CuAg$_3$Br$_8$ in R$\bar{3}$m, #166 / revTPSS / mean atomic volume: 25.2 Å³ per atom